Calculated properties

Calculations on Li2SrAsH (Cmcm) with PET-OMat-S (machine-learned potential) yield a volume of 17 Å³/atom.
With r2SCAN+SOC, we obtain for VPd3Cu2 (P4/mmm) a volume of 13 Å³/atom.
With r2SCAN, we obtain for Ti4N4SO (Cm) a volume of 17 Å³/atom.
With rVV10, we obtain for PtTa2Te6 (C2/m) a volume of 28 Å³/atom.